Calculated properties

When N on O's site next to interstitial H in monoclinic HfO2 [P21/c] (on the O site with 3 Hf neighbours at a mean 2.08 Å, net spin 1 μB at charge +3 and 0 μB at charge +2, in a metastable form at charge +3) is calculated with HISS (remark: it has rearranged away from the named sites; one charge is never the lowest (negative U); the pair isn't bound at some charges; the host itself traps this carrier about as well; this method missed its lab check), the transition level above valence band (+3/+2) is 0.97 eV and the transition level below conduction band (+3/+2) is 5.61 eV.